crystal	space group	case	method	energy of the cheapest swap of two unlike atoms [eV]
AcAl3	Cmcm	elements: metals	r2SCAN	3.82
ScTe$_2$	No. 71	-	r2SCAN+rVV10	1.86